Calculated properties

Formula	Case	Method	Remark	Result
gas-phase abstraction reaction of F atoms with Ga(C$_{2}$H$_{5}$)$_{3}$ to give Ga(CH$_{3}$CH)(C$_{2}$H$_{5}$)$_{2}$ and HF	-	r2SCAN-D4//ωB97X-D3(BJ)	the same calculation in ωB97M-V missed its lab check on activation energies; the saddle lies below the separated products	doublet TS enthalpy relative to isolated reactants (T = 298 K) -217.4 kJ/mol
vapor-phase ligand metathesis of Al(CH$_{3}$)$_{2}$Cl with SiH(CH$_{3}$)$_{3}$ giving AlH(CH$_{3}$)$_{2}$ and SiCl(CH$_{3}$)$_{3}$	-	CCSD(T)//ωB97X-D3(BJ)	not checked against measurements	activation enthalpy ΔH‡ at 298 K for the singlet pathway from isolated reactants 69.7 kJ/mol
the gas-phase abstraction Pt(CH3)3Cp + CH3 → Pt(CH2)(CH3)2Cp + CH4	-	PW6B95-D3(BJ)//ωB97X-D3(BJ)	the same calculation in ωB97M-V missed its lab check on activation energies	doublet TS enthalpy relative to isolated reactants (T = 298 K) 35.5 kJ/mol
the gas-phase protolysis SnCl2 + CH3SH → Sn(CH3S)Cl + HCl	-	ωB97M-V//ωB97X-D3(BJ)	this method missed its lab check on activation energies; the saddle lies below the separated products	activation enthalpy ΔH‡ at 298 K for the singlet pathway from isolated reactants 14.5 kJ/mol
vapor-phase ligand metathesis of MoF$_{5}$ with BCl$_{3}$ giving MoClF$_{4}$ and BCl$_{2}$F	-	PBE0-D3(BJ)//ωB97X-D3(BJ)	not checked against measurements	doublet TS enthalpy relative to isolated reactants (T = 298 K) -12.7 kJ/mol
gas-phase ligand exchange Mo((CH3)3CN)2Cl2 + SiH3N(CH3)2 → Mo((CH3)3CN)2(N(CH3)2)Cl + SiH3Cl	-	PBE0-D3(BJ)//ωB97X-D3(BJ)	not checked against measurements	activation enthalpy ΔH‡ at 298 K for the singlet pathway from isolated reactants 9.8 kJ/mol
TaHI$_{4}$ + H$_{2}$ → TaH$_{2}$I$_{3}$ + HI (gas-phase protonolysis)	-	CCSD(T)//ωB97X-D3(BJ)	the same calculation in ωB97M-V missed its lab check on activation energies; the saddle lies below the separated products; its basis overbinds saddles with such heavy atoms, so the barrier is probably too low	activation enthalpy ΔH‡ at 298 K for the singlet pathway from isolated reactants 122.1 kJ/mol
the gas-phase protolysis TaBr5 + (CH3)2NNH2 → Ta(CH3N(CH3)NH)Br4 + HBr	-	r2SCAN-D4//ωB97X-D3(BJ)	the same calculation in ωB97M-V missed its lab check on activation energies	activation enthalpy ΔH‡ at 298 K for the singlet pathway from isolated reactants -9.9 kJ/mol
vapor-phase ligand metathesis of SiH$_{2}$I$_{2}$ with BBr$_{3}$ giving SiHBrI$_{2}$ and BHBr$_{2}$	-	PW6B95-D3(BJ)//ωB97X-D3(BJ)	not checked against measurements	activation enthalpy ΔH‡ at 298 K for the singlet pathway from isolated reactants 65.7 kJ/mol
the gas-phase protolysis MoO2Cl2 + CH3C(O)OH → MoO2(CH3C(O)O)Cl + HCl	-	ωB97M-V//ωB97X-D3(BJ)	this method missed its lab check on activation energies	activation enthalpy ΔH‡ at 298 K for the singlet pathway from isolated reactants 15.3 kJ/mol
gas-phase protolysis Pt(acac)2 + CH3CH(CH3)OH → Pt(CH3CH(CH3)O)(acac) + Hacac	Hacac: acetylacetone (enol), acac: acetylacetonate	PBE0-D3(BJ)//ωB97X-D3(BJ)	the same calculation in ωB97M-V missed its lab check on activation energies; the saddle lies below the separated products	activation enthalpy ΔH‡ at 298 K for the singlet pathway from isolated reactants 100.3 kJ/mol
gas-phase reaction Ir(acac)(COD) + CH$_{3}$OH → IrH(CH$_{3}$O)(acac)(COD)	acac: acetylacetonate, cod: 1,5-cyclooctadiene	PBE0-D3(BJ)//ωB97X-D3(BJ)	the same calculation in ωB97M-V missed its lab check on activation energies	activation enthalpy ΔH‡ at 298 K for the singlet pathway from isolated reactants 128.2 kJ/mol
gas-phase ligand exchange W((CH3)3CN)2(N(CH3)2)2 + SiH2Cl2 → W((CH3)3CN)2(N(CH3)2)Cl + SiH2ClN(CH3)2	-	PBE0-D3(BJ)//ωB97X-D3(BJ)	not checked against measurements	activation enthalpy ΔH‡ at 298 K for the singlet pathway from isolated reactants 3.1 kJ/mol
gas-phase abstraction Cu(CH3NC(CH3)NCH3) + O → Cu(CH$_{3}$NC(CH$_{2}$)NCH$_{3}$) + OH	Me-amd: N,N'-dimethylacetamidinate	r2SCAN-D4//ωB97X-D3(BJ)	the same calculation in ωB97M-V missed its lab check on activation energies; the saddle lies below the separated products	enthalpic barrier at 298 K from infinitely separated reactants along the triplet reaction path -217.7 kJ/mol
the gas-phase protolysis ReCl5 + HN(CH3)2 → Re(N(CH3)2)Cl4 + HCl	-	PBE0-D3(BJ)//ωB97X-D3(BJ)	the same calculation in ωB97M-V missed its lab check on activation energies; strong spin-orbit coupling is left out	enthalpic barrier at 298 K from infinitely separated reactants along the triplet reaction path 4.4 kJ/mol
PtF$_{6}$ + HN(CH$_{3}$)$_{2}$ → Pt(N(CH$_{3}$)$_{2}$)F$_{5}$ + HF (protonolysis, gas phase)	-	PW6B95-D3(BJ)//ωB97X-D3(BJ)	the same calculation in ωB97M-V missed its lab check on activation energies; spin-contaminated; strong spin-orbit coupling is left out	activation enthalpy ΔH‡ at 298 K for the singlet pathway from isolated reactants -117.2 kJ/mol